| formula | symmetry | system | method | remark | result |
|---|---|---|---|---|---|
| Ca4BiSe2Cl | I4/mmm | - | B1WC | - | average volume per atom 27 Å^3/atom |
| V3Al | P63/mmc | - | PET-OMAD-S (machine-learned potential) | - | E_f -0.1 eV per atom |
| Pb3Ge5Se2Te6 | Cm | ε_[100] = +0.5%, uniaxial | r2SCAN meta-GGA | - | length of lattice vector a 7.962 Å; lattice parameter b 4.276 Å; unit-cell edge length c 28.12 Å; theoretical density 6.628 g cm⁻³; ⟨dNN⟩ 2.808 Å; distance from germanium to the closest atom in its first coordination shell 2.558 Å |
| C10H6Cl2N2S2 | P-1 | at a pressure of 4 GPa | optB88-vdW | - | conduction-band effective mass 0.74 m_0 |
| HfZrCu2Ga2 | P-6m2 | - | r2SCAN meta-GGA | - | length of lattice vector a 4.191 Å; unit-cell edge length c 12.80 Å; theoretical density 9.145 g cm⁻³; ⟨dNN⟩ 2.569 Å; distance from copper to the closest atom in its first coordination shell 2.420 Å; maximum first-shell Cu–neighbour separation r_max 2.423 Å |
| Zn4Sn3SiP8 | C2 | +2.4% biaxial strain in the (001) plane, other dimensions held | DFT (PBEsol) | - | conduction-band effective mass 0.08 m_0 |
| CuAlO2 | R3m | - | DFT-LDA | - | calculated band gap 0.0 eV |
| LiSc2BiO6 | R3 | - | r²SCAN+rVV10+SOC | doubtful | hole conductivity effective mass (directional harmonic mean) 1.928 m_0 |
| BiInSe3 | R3m | - | HSE06+D3 | - | average volume per atom 27 Å^3/atom |
| tetragonal CHN | - | - | optB86b-vdW | doubtful | hole conductivity effective mass (directional harmonic mean) 2.749 m_0 |
| W5Co | Cmmm | - | HSE06 hybrid DFT | - | average volume per atom 15 Å^3/atom |
| C6H8B2Te4 | P-1 | at 2 GPa | DSH | - | calculated Eg^dir 2.360 eV |
| C16H22N2O4S | P1 | - | PBEsol+D3 | - | conduction-band effective mass 2.20 m_0 |
| BaIn2O4 | R-3m | +3.6% [1-100]/[11-20] shear strain | r²SCAN+D3(BJ) | - | conduction-band effective mass 0.41 m_0 |
| Cu2ZnGeTe4 | I-42m | - | DFT (PBEsol) | - | average volume per atom 27 Å^3/atom |
| NiAg2Mn2O6 | R3 | at a pressure of 6 GPa | rMS-RPBEl | - | magnetization M 0.2 μ_B/atom |
| Ti2Pd2GaSb | Ama2 | at 2.5 GPa | HSE06 hybrid DFT | - | calculated Eg^dir 0.918 eV |
| Ag7Cd | Fmmm | - | DFT (PBEsol) | - | electronic density of states near the Fermi level (within about 0.2 eV) 0.264 states/eV per atom; polycrystalline shear modulus in the Voigt-Reuss-Hill approximation 33.10 GPa; Hill-averaged Young's modulus 90.58 GPa; polycrystalline Poisson's ratio ν (Hill average) 0.368; speed of sound (longitudinal, polycrystalline) 3.866 km/s; aggregate shear-wave velocity VS 1.766 km/s |
| W6Cu7 | R-3m | - | EAM (force field) | - | lowest optical-branch frequency at the BZ center (negative for an imaginary mode) 66.06 1/cm |
| Mg2HgSe3 | C2/m | - | r2SCAN meta-GGA | - | theoretical density 6.184 g cm⁻³; ⟨dNN⟩ 2.770 Å; length of lattice vector a 20.50 Å; lattice parameter b 3.931 Å; unit-cell edge length c 6.861 Å; angle β between the conventional lattice vectors a and c 109.3 degrees |
| SrLa2Nb2O9 | I4/mmm | - | LAK | - | conduction-band effective mass 0.47 m_0 |
| BeCu2GeS4 | Ama2 | - | HSE06 hybrid DFT | - | E_f -0.6 eV per atom |
| Ta2Re | I4/mmm | - | HSE12 | - | average volume per atom 17 Å^3/atom |
| pyrite-type PtN2 | - | -1.6% (001) biaxial strain | r2SCAN meta-GGA | - | average volume per atom 9 Å^3/atom |